DFT results

[PBEsol on HSE06 geometries] BN [F-43m], B antisite on the N site (BN), charge 0, spin 1, about Cs symmetry, nucleus: B with 4 B at 1.59 to 1.74 Å, part of the defect and with the most spin (remark: the ground state is unsure): a_iso(¹¹B) = 4.35 MHz, ¹¹B anisotropic hyperfine constant b (A∥ = a + 2b) = -15.5 MHz, C_Q(¹¹B) = -3.40 MHz, net unpaired spin inside the atomic Voronoi polyhedron = 0.673 electrons